DFT results

Q: What does SevenNet-0 (machine-learned potential) give for GaBP₂ (space group #160)?
A: The B_0 is 101 GPa.